Relaxed structures from a DFT study of the reaction H* + H* → H2(g) (recombinative desorption) at an adatom and the nearest rest atom (Ge-H and Sn-H) on otherwise clean Ge(111)-2×2 with adatoms

They can include metastable forms and reference structures, such as a clean host or a free molecule. Learned potentials proposed many of the starting structures, and made any amorphous part.

A slab (Ge98H14Sn), relaxed in r2SCAN+rVV10 with the first 36 atoms held:
113
Lattice="13.8573 0 0 6.9286 12.0007 0 0 0 27.5" pbc="T T F"
H 0 0 6
H 6.929 0 6
H 3.464 2 6
H 10.393 2 6
H 6.929 4 6
H 13.857 4 6
H 3.464 6 6
H 10.393 6 6
H 6.929 8.001 6
H 13.857 8.001 6
H 10.393 10.001 6
H 17.322 10.001 6
Ge 0 0 7.54
Ge 6.929 0 7.54
Ge 3.464 2 7.54
Ge 10.393 2 7.54
Ge 6.929 4 7.54
Ge 13.857 4 7.54
Ge 3.464 6 7.54
Ge 10.393 6 7.54
Ge 6.929 8.001 7.54
Ge 13.857 8.001 7.54
Ge 10.393 10.001 7.54
Ge 17.322 10.001 7.54
Ge 2.309 0 8.357
Ge 9.238 0 8.357
Ge 5.774 2 8.357
Ge 12.703 2 8.357
Ge 2.309 4 8.357
Ge 9.238 4 8.357
Ge 5.774 6 8.357
Ge 12.703 6 8.357
Ge 9.238 8.001 8.357
Ge 16.167 8.001 8.357
Ge 5.774 10.001 8.357
Ge 12.703 10.001 8.357
Ge 2.305 0.008 10.813
Ge 5.767 2 10.755
Ge 12.703 2 10.803
Ge 2.305 3.993 10.813
Ge 9.235 4.006 10.807
Ge 5.782 6.001 10.813
Ge 12.707 6.007 10.753
Ge 9.236 7.997 10.81
Ge 16.165 8.005 10.81
Ge 5.778 9.994 10.754
Ge 12.711 10.001 10.813
Ge 16.164 11.996 10.807
Ge 4.633 0.02 11.607
Ge 8.044 1.999 11.586
Ge 4.633 3.979 11.606
Ge 11.567 4.035 11.581
Ge 14.99 5.998 11.603
Ge 4.631 8.019 11.604
Ge 11.56 7.98 11.602
Ge 8.061 10.002 11.603
Ge 18.496 11.965 11.582
Ge 15.002 2 11.663
Ge 8.088 6.001 11.664
Ge 15.017 9.999 11.665
Ge 8.019 2 14.023
Ge 11.584 4.069 14.013
Ge 18.513 11.933 14.015
Ge 4.668 0.062 14.069
Ge 14.986 2.001 14.136
Ge 4.669 3.936 14.067
Ge 8.096 6.013 14.138
Ge 14.918 5.988 14.06
Ge 11.586 7.916 14.059
Ge 18.513 8.085 14.061
Ge 7.989 10.013 14.059
Ge 15.024 9.99 14.139
Ge 10.403 2 14.443
Ge 17.317 6.005 14.484
Ge 10.387 9.991 14.486
Ge 13.839 0.013 15.021
Ge 3.435 1.999 14.965
Ge 6.96 4.012 14.988
Ge 13.839 3.988 15.019
Ge 10.392 5.983 15.019
Ge 6.931 7.996 15.002
Ge 13.862 8.004 15.004
Ge 17.32 10.017 15.022
Ge 13.888 11.988 14.99
Ge 10.402 2.007 16.767
Ge 17.3 6.035 16.882
Ge 10.378 9.997 16.883
Ge 3.36 2.008 17.453
Ge 7.016 4.074 17.486
Ge 13.694 4.126 17.529
Ge 10.574 5.987 17.529
Ge 13.778 7.821 17.507
Ge 6.854 8.188 17.502
Ge 17.502 10.026 17.531
Ge 13.949 11.933 17.489
Ge 20.62 11.883 17.531
Ge 16.136 4.154 18.044
Ge 5.655 6.07 18.044
Ge 9.292 8.071 18.04
Ge 9.432 0.184 18.109
Ge 12.473 2.003 18.109
Ge 9.428 3.826 18.108
Ge 16.217 7.942 18.051
Ge 12.584 9.937 18.05
Ge 9.205 11.86 18.052
Sn 5.765 2.002 18.394
Ge 12.7 6.005 18.78
Ge 5.773 9.998 18.778
Ge 17.308 6.023 19.49
Ge 10.375 9.978 19.491
Ge 10.415 2.006 19.664
H 5.738 2.004 20.115
H 10.406 2.007 21.218
